PET-OMAD-S (machine-learned potential) run on ordered Sn0.5Si0.5As [I-42d] (remark: doubtful: the cell is unstable against strain in DFT) finished: elastic stiffness constant C11 = 97.41 GPa, elastic stiffness constant C12 = 61.69 GPa, elastic stiffness constant C13 = 32.16 GPa, elastic stiffness constant C33 = 33.39 GPa, elastic stiffness constant C44 = 13.40 GPa
PET-OMat-S (machine-learned potential) run on AuAgAl2 [P4/mmm] finished: elastic stiffness constant C11 = 84.13 GPa, elastic stiffness constant C12 = 84.97 GPa, elastic stiffness constant C13 = 79.82 GPa, elastic stiffness constant C33 = 210.1 GPa, elastic stiffness constant C44 = 29.03 GPa